At the TASK level, a C vacancy near the interface of SiO2 on the polar faces of 4H-SiC (model 3) (3.2 Å into the 4H-SiC from interface 2, the C face, (000-1), of 4H-SiC against SiO2, at a site bonded to 4 Si) (remark: one site in one model; a metastable level in HSE06; includes a wider rearrangement of the stack; the carrier is trapped on other atoms nearby; involves a charge that breaks a bond of the interface's own; the same calculation in HSE06 missed its lab check) shows a transition level above valence band of 4H-SiC (0/-1) of 2.40 eV.